Simulation summary

| crystal | space group | functional | Re(ε) at 633 nm | imaginary part of the dielectric function at 633 nm |
|---|---|---|---|---|
| La2Zn7Al | P-4m2 | r2SCAN meta-GGA | -3.0 | 18 |
| ScTa5C6 | #12 | r2SCAN meta-GGA | -4.3 | 7.3 |
| Mg6PtZn5 | #10 | r2SCAN meta-GGA | -30 | 16 |
| Gd2PdSi3 | #191 | r2SCAN meta-GGA | 7.7 | 21 |
| ordered ThSb0.8As0.2 | #166 | r²SCAN+rVV10 | 5.7 | 4.7 |
| Pt2Cu2Au | #65 | r2SCAN meta-GGA | -14 | 18 |
| VRe | #221 | r2SCAN meta-GGA | 6.9 | 24 |
| ScAu2Zn2Ga2 | #166 | r2SCAN meta-GGA | -4.8 | 18 |
| Cr2Fe3Ge2 | #160 | r2SCAN meta-GGA | 2.5 | 25 |
| V4AlSn | #123 | r2SCAN meta-GGA | 14 | 25 |
| Mg3Ni4P4 | Immm | r2SCAN meta-GGA | 7.3 | 16 |
| SrLa2SnC | #123 | r2SCAN meta-GGA | 6.7 | 12 |
| PdPt3 | #65 | r2SCAN meta-GGA | -25 | 21 |
| Mg2Ir3Sn | #166 | r2SCAN meta-GGA | -4.7 | 25 |
| Cu3Ag | C2/m | r2SCAN meta-GGA | -10 | 6.2 |
| CaRh5P2 | #71 | r2SCAN meta-GGA | -4.7 | 21 |